Mn10N8Ni (C2/m)
functional: r2SCAN meta-GGA
volume: 10.0 Å³ per atom

AlC2GaHf4 (P-6m2)
functional: r2SCAN meta-GGA
volume: 16.4 Å³ per atom